Calculated properties

| Formula | Symmetry | System | Functional | Remark | Result |
|---|---|---|---|---|---|
| CaPt2AuO6 | C2/m, #12 | sulfur substitutional on oxygen (3-fold site), 1 in 18 | DFT-PBEsol | - | N(E) within ~0.4 eV of E_F 0.262 states/eV per atom |
| CaNb3O6 | Immm | Se substituting for O (site 3 of 3), 1 in 24 | DFT-PBEsol | - | N(E) within ~0.4 eV of E_F 0.338 states/eV per atom |
| Sr2Au4AlSn3 | P-4m2, #115 | neutral gold-site vacancy (site 2 of 3), 30-atom cell | r²SCAN+SOC | - | N(E) within ~0.4 eV of E_F 0.407 states/eV per atom |
| ZrNbSn2S8 | Pm, #6 | - | DFT-r2SCAN | - | N(E) within ~0.4 eV of E_F 0.210 states/eV per atom |
| HfTaSn2S8 | C2/m | Sb substituting for Sn, 1 in 4 | HISS+SOC | - | N(E) within ~0.4 eV of E_F 0.230 states/eV per atom |
| WAl4 | Cm, #8 | tin substitutional on aluminum (site 2 of 7), 1 in 24 | DFT-PBEsol | - | N(E) within ~0.4 eV of E_F 0.282 states/eV per atom |
| rhombohedral elemental antimony | - | - | rSCAN | doubtful | N(E) within ~0.4 eV of E_F 0.130 states/eV per atom |
| Ta4WCr | P4/mmm, #123 | neutral chromium-site vacancy, 24-atom cell | HSEsol | - | N(E) within ~0.4 eV of E_F 0.787 states/eV per atom |
| SrMo6PS7 | P1, #1 | close pair | DFT-PBEsol | doubtful: the cells may differ in a second way, such as a distortion that only some of them made, so their differences needn't come from the stated change | N(E) within ~0.4 eV of E_F 0.450 states/eV per atom; pair interaction energy (negative = attractive) -1.039 eV |
| Hf3SnSe6Te2 | Cm | - | BEEF-vdW | - | N(E) within ~0.4 eV of E_F 0.207 states/eV per atom |
| TiSn3NbS10 | P3m1, #156 | neutral tin-site vacancy (site 1 of 3), 45-atom cell | rVV10 | - | N(E) within ~0.4 eV of E_F 0.489 states/eV per atom |
| γ2-Mn5Al8 | R3m | - | DFT (LDA) | doubtful | N(E) within ~0.4 eV of E_F 0.763 states/eV per atom; spin polarization near the Fermi level -18.24 %; maximum spin magnetic moment on a single atom 2.160 μB |
| La2IrRh3Ga4 | C222 | Y substituting for La, 1 in 6 | DFT-PBEsol | - | N(E) within ~0.4 eV of E_F 0.499 states/eV per atom |
| Y2PdAg | Fm-3m, #225 | gold substitutional on silver, 1 in 8 | TASK | - | N(E) within ~0.4 eV of E_F 0.577 states/eV per atom |
| PtPdNi4 | F-43m, #216 | neutral hydrogen at an interstitial site, 24-atom cell | vdW-DF-cx | - | N(E) within ~0.4 eV of E_F 1.696 states/eV per atom; spin polarization near the Fermi level -45.49 %; net magnetic moment of the simulation cell (spin only) 10.31 μB; maximum spin magnetic moment on a single atom 0.602 μB |
| WRu2Pt | Cmcm, #63 | - | DFT-HSE06 | - | N(E) within ~0.4 eV of E_F 0.322 states/eV per atom |
| Co3AuSb12 | R-3, #148 | neutral cobalt-on-antimony antisite (next to 2 Co), 32-atom cell | DFT-r2SCAN | - | N(E) within ~0.4 eV of E_F 0.328 states/eV per atom; spin polarization near the Fermi level -2.44 %; net magnetic moment of the simulation cell (spin only) 2.599 μB; maximum spin magnetic moment on a single atom 2.073 μB |
| Cu2CoPbSe4 | Fmm2, #42 | - | optB88-vdW | - | N(E) within ~0.4 eV of E_F 0.599 states/eV per atom; spin polarization near the Fermi level -3.67 %; maximum spin magnetic moment on a single atom 1.497 μB |
| Zr6PtPd | Pm-3, #200 | titanium substitutional on zirconium, 1 in 24 | DFT-PBEsol | - | N(E) within ~0.4 eV of E_F 1.119 states/eV per atom |
| Sc5S7 | C2/m, #12 | - | DFT (LDA) | - | N(E) within ~0.4 eV of E_F 0.260 states/eV per atom |
| MgIr3 | I4/mmm, #139 | - | r²SCAN+SOC | - | N(E) within ~0.4 eV of E_F 0.655 states/eV per atom |
| VNbO4 | Pmma | neutral O interstitial, 24-atom cell | DFT-HSE06 | doubtful: the result may owe much to the strain of another method's geometry | N(E) within ~0.4 eV of E_F 0.107 states/eV per atom; spin polarization near the Fermi level 71.00 %; net magnetic moment of the simulation cell (spin only) 5.994 μB; maximum spin magnetic moment on a single atom 1.270 μB |
| Nb2AuC | Cmcm, #63 | - | optPBE-vdW | - | N(E) within ~0.4 eV of E_F 0.560 states/eV per atom |
| Sc4BiTe2Se | P2/m, #10 | neutral boron at an interstitial site, 32-atom cell | r²SCAN+SOC | - | N(E) within ~0.4 eV of E_F 0.562 states/eV per atom |